{"compound": "ScTe", "space_group": "P6₃/mmc, hexagonal", "system": "biaxially strained by +2% in the (0001) plane, cell otherwise fixed", "method": "MACE-MPA-0 (machine-learned potential)", "strain energy [meV per atom]": 7.907, "average in-plane stress (σxx + σyy)/2 (tensile > 0) [GPa]": 2.371}
{"compound": "Cr₃Ir₁₃", "space_group": "Amm2, orthorhombic", "method": "DFT-r2SCAN", "remark": "doubtful: two programs disagree under PBEsol", "largest on-site spin moment [Bohr magnetons]": 2.486}
{"compound": "CoPS", "space_group": "Pca2₁, orthorhombic", "method": "DFT (LDA)", "remark": "doubtful", "direction-averaged hole mass mh (harmonic mean) [m0]": 0.511}
{"compound": "CdAl₂O₄", "space_group": "P2₁/m, monoclinic", "system": "+2% (001) biaxial strain", "method": "DFT-PBEsol", "calculated Eg^dir [eV]": 2.563}
{"compound": "spinel CdGa₂O₄", "system": "under 4 GPa", "method": "DFT-r2SCAN", "volume [Å³/atom]": 11}
{"compound": "Mg₂Mn₃S₂Te₃", "space_group": "R3m, rhombohedral", "method": "DFT-PBEsol", "total magnetic moment per atom [μB per atom]": 1.5}
{"compound": "ScRhSnAl₄", "space_group": "P4/mmm, tetragonal", "system": "biaxially strained by +1% in the (100) plane, cell otherwise fixed", "method": "DFT-HSE06", "average DOS within approximately ±0.2 eV of the Fermi level [states/eV per atom]": 0.257, "strain energy [meV per atom]": 2.756, "average in-plane stress (σxx + σyy)/2 (tensile > 0) [GPa]": 2.435}
{"compound": "MnFePtCo", "space_group": "Imm2, orthorhombic", "method": "DFT (LDA)", "average DOS within approximately ±0.4 eV of the Fermi level [states/eV per atom]": 1.404, "largest on-site spin moment [Bohr magnetons]": 2.337}
{"compound": "Ga8TeSe4S3", "space_group": "P3m1", "method": "HSE06+D3", "volume [Å³/atom]": 25}
{"compound": "AlSiSb", "space_group": "P3̄m1, trigonal", "method": "DFT-r2SCAN", "volume [Å³/atom]": 27}
{"compound": "Sc₃Sn", "space_group": "Pm3̄m, cubic", "system": "in the unit cell of Ti₃Sn", "method": "MACE-MPA-0 (machine-learned potential)", "isotropic shear modulus μ (Hill approximation) [GPa]": 78.05, "Young's modulus E in the Hill approximation [GPa]": 199.7, "C11 [GPa]": 215.5, "C12 [GPa]": 118.6, "C44 [GPa]": 107.4, "Poisson's ratio (Hill)": 0.279}
{"compound": "Na₄LiI₅", "space_group": "R3̄m, rhombohedral", "method": "DFT-PBEsol", "conduction-band effective mass [m0]": 0.26}
{"compound": "VCr₇", "space_group": "P4/mmm, tetragonal", "method": "DFT-PBEsol", "remark": "without LO-TO splitting", "top zone-centre optical mode [cm-1]": 355}
{"compound": "C₂Cl₃N", "space_group": "Cmc2₁, orthorhombic", "system": "under 3 GPa", "method": "DFT (LDA)", "conduction-band effective mass [m0]": 1.21}
{"compound": "Sc₅RhZn₄", "space_group": "P4/mmm, tetragonal", "method": "OFR2", "remark": "doubtful: it includes the strain energy of another functional's geometry", "formation enthalpy [eV per atom]": -0.5}
{"compound": "In₄GaP₅", "space_group": "R3̄m, rhombohedral", "method": "MACE-MPA-0 (machine-learned potential)", "isotropic shear modulus μ (Hill approximation) [GPa]": 37.68, "Young's modulus E in the Hill approximation [GPa]": 98.19, "C11 [GPa]": 129.8, "C12 [GPa]": 54.29, "C13 [GPa]": 62.50, "C33 [GPa]": 129.3}